Simulation summary

DFT-PBEsol predicts that MnCo4Te6 (R-3) (-3% biaxial strain in the (0001) plane) (remark: not the ground state) has an out-of-plane strain ε⊥ for the (0001) orientation of 3.865 %.

DFT (r2SCAN) gives LuIrAl (P-62m) (-3.6% biaxial strain in the (0001) plane) an out-of-plane strain ε⊥ for the (0001) orientation of 6.205 %.

DFT (r2SCAN) gives LaNiO3 (R-3c, rhombohedral) (-1.5% biaxial strain in the (0001) plane) an out-of-plane strain ε⊥ for the (0001) orientation of 1.246 %.

DFT (r2SCAN) predicts that Ge4Si7C (P3m1, trigonal) (-1.5% biaxial strain in the (0001) plane) has an out-of-plane strain ε⊥ for the (0001) orientation of 0.576 %.

r2SCAN+D3(BJ) gives Hf2SnS4Te2 (P3m1, trigonal) (-0.8% biaxial strain in the (0001) plane) an out-of-plane strain ε⊥ for the (0001) orientation of 0.422 %.

DFT (r2SCAN) predicts that Ni3Sn-type Ti3In (+0.5% biaxial strain in the (0001) plane) has an out-of-plane strain ε⊥ for the (0001) orientation of -0.299 %.

DFT (r2SCAN) predicts that SrBiFeNbO6 (R3) (-1.5% biaxial strain in the (0001) plane) has an out-of-plane strain ε⊥ for the (0001) orientation of 1.163 %.

DFT (r2SCAN) gives CaLa2RhO6 (R-3, rhombohedral) (-0.75% biaxial strain in the (0001) plane) an out-of-plane strain ε⊥ for the (0001) orientation of 0.659 %.

DFT (r2SCAN) predicts that V3Cr3Ge2 (R32) (+0.8% biaxial strain in the (0001) plane) has an out-of-plane strain ε⊥ for the (0001) orientation of -0.625 %.

DFT-PBEsol predicts that MnCo4In3 (R-3m, rhombohedral) (+0.5% biaxial strain in the (0001) plane) has an out-of-plane strain ε⊥ for the (0001) orientation of -0.325 %.

DFT (r2SCAN) predicts that GaB2As3 (P6_3mc, hexagonal) (+0.5% biaxial strain in the (0001) plane) has an out-of-plane strain ε⊥ for the (0001) orientation of -0.102 %.

DFT-PBEsol gives Ta2Cr2AlC3 (P6_3/mmc, hexagonal) (+0.5% biaxial strain in the (0001) plane) an out-of-plane strain ε⊥ for the (0001) orientation of -0.300 %.

DFT (r2SCAN) gives HfCuIn (P-62m) (+1% biaxial strain in the (0001) plane) an out-of-plane strain ε⊥ for the (0001) orientation of -1.196 %.

DFT (r2SCAN) predicts that Ga6AlAsSb6 (R3m) (+1% biaxial strain in the (0001) plane) has an out-of-plane strain ε⊥ for the (0001) orientation of -0.458 %.

r2SCAN+rVV10 predicts that GaAl5N5Sb (P3m1) (+1.5% biaxial strain in the (0001) plane) has an out-of-plane strain ε⊥ for the (0001) orientation of -0.633 %.

DFT (r2SCAN) predicts that Ta2WSiC4 (P3m1) (+0.75% biaxial strain in the (0001) plane) has an out-of-plane strain ε⊥ for the (0001) orientation of -0.636 %.

hybrid DFT (HSE06) gives TlGaF6 (R-3) (-1.5% biaxial strain in the (0001) plane) an out-of-plane strain ε⊥ for the (0001) orientation of 0.960 %.

r2SCAN+rVV10 predicts that Ge3Sc2Se3Te3 (R3m) (+1.2% biaxial strain in the (0001) plane) has an out-of-plane strain ε⊥ for the (0001) orientation of -1.288 %.

DFT (r2SCAN) predicts that Sc2Ti3N4 (P-3m1, trigonal) (+1% biaxial strain in the (0001) plane) has an out-of-plane strain ε⊥ for the (0001) orientation of -0.435 %.

r2SCAN+D3(BJ) predicts that Sn3S4Te2 (P3m1) (-1% biaxial strain in the (0001) plane) has an out-of-plane strain ε⊥ for the (0001) orientation of 0.991 %.

DFT (r2SCAN) gives Y8Pd (P-62m, hexagonal) (-0.8% biaxial strain in the (0001) plane) an out-of-plane strain ε⊥ for the (0001) orientation of 0.634 %.

DFT (r2SCAN) predicts that SrAg4Zn (P-6m2, hexagonal) (+2% biaxial strain in the (0001) plane) has an out-of-plane strain ε⊥ for the (0001) orientation of -1.602 %.

DFT (r2SCAN) gives NiAgCu5 (R3m) (+2% biaxial strain in the (0001) plane) an out-of-plane strain ε⊥ for the (0001) orientation of -1.554 %.

r2SCAN+rVV10 gives Sc2STe2 (R-3m) (+0.8% biaxial strain in the (0001) plane) an out-of-plane strain ε⊥ for the (0001) orientation of -0.396 %.

DFT (r2SCAN) gives ZrCo6Ge4Si2 (P-6m2, hexagonal) (+1% biaxial strain in the (0001) plane) an out-of-plane strain ε⊥ for the (0001) orientation of -0.510 %.

DFT-PBEsol predicts that Hf3Si3N8 (R3) (+4.5% biaxial strain in the (0001) plane) has an out-of-plane strain ε⊥ for the (0001) orientation of -2.415 %.

DFT (r2SCAN) gives PtNi7 (P-6m2, hexagonal) (-2.4% biaxial strain in the (0001) plane) an out-of-plane strain ε⊥ for the (0001) orientation of 1.765 %.

DFT-PBEsol gives Sb4MnSe8 (R-3m) (+1.6% biaxial strain in the (0001) plane) an out-of-plane strain ε⊥ for the (0001) orientation of -1.428 %.

HSE06+D3 gives Sc2CI2 (P-3m1, trigonal) (-1.5% biaxial strain in the (0001) plane) an out-of-plane strain ε⊥ for the (0001) orientation of 0.430 %.

DFT (r2SCAN) gives InBiS2 (R-3m, rhombohedral) (+2.4% biaxial strain in the (0001) plane) an out-of-plane strain ε⊥ for the (0001) orientation of -0.732 %.

DFT-PBEsol gives Ba3NiO4 (R-3c, rhombohedral) (+1% biaxial strain in the (0001) plane) an out-of-plane strain ε⊥ for the (0001) orientation of -0.881 %.

DFT (r2SCAN) gives Ti2Si5C7 (R3m, rhombohedral) (-0.75% biaxial strain in the (0001) plane) an out-of-plane strain ε⊥ for the (0001) orientation of 0.296 %.